DFT results

ωB97M-V/SMD//B3LYP-D4 predicts that the first transition state in the aqueous oxidation of the Ga-As bond of Ga(OH)2(H2O)-AsH2 (a cluster model of GaAs) by H2O2 (6 further explicit waters, etchant at 1 mol/L, multistep oxidation; at this point: Ga-O forms, Ga-O breaks and 2 H transfers) has a Ga-As Wiberg bond order (bond to the leaving group) of 0.94, an intrinsic atomic orbital charge on the central Ga of 1.00 e, an intrinsic atomic orbital charge on the leaving As of -0.15 e and a Ga-O Wiberg bond order (forming bond) of 0.46.